Computed values

| Crystal | Symmetry | Method | Result |
|---|---|---|---|
| chalcopyrite copper aluminum disulfide | - | PET-OMAD-S (machine-learned potential) | ΔHf -0.84 eV atom⁻¹ |
| Y3FeSb | Pm-3m | r2SCAN | bulk modulus B0 59 GPa |
| CdHgSTe | Cm | optB88-vdW | cell volume per atom 31.7 Å^3/atom |
| Nb2Ru5Ir | Amm2 | r2SCAN | cell volume per atom 14.6 Å^3/atom |